Simulation summary

Gd4KH3Br8 (space group P21/m, monoclinic) by hybrid DFT (HSE06) -> calculated electronic band gap 1.0 eV
As2Te3 (space group Ia-3, cubic) by hybrid DFT (HSE06) -> calculated electronic band gap 1.0 eV [experiment: As2Te3 (amorphous): optical gap = 0.83 eV (298 K, from (αħω)^1/2 extrapolation)]